Simulation summary

Within DFT-r2SCAN, Fe5Si in P-3m1 is found to have an elongation of the equilibrium crystal habit of 1, a flatness of the equilibrium crystal shape of 1, a mean surface energy of the equilibrium morphology of 2.36 J/m2, an E_f of a 5 nm nanoparticle of 0.053 eV per atom and an equilibrium morphology sphericity of 0.97.